Computed values

* KMgCuS2 in P2/c: SevenNet-0 (machine-learned potential) bulk modulus 23 GPa
* SrCoO6Cl in P312: LDA+U bulk modulus 137 GPa
* GaNb3C2 in P63/mmc: GGA-PBEsol bulk modulus 221 GPa
* Rb2CaBr2I2 in I4/mmm: GGA-PBEsol bulk modulus 15 GPa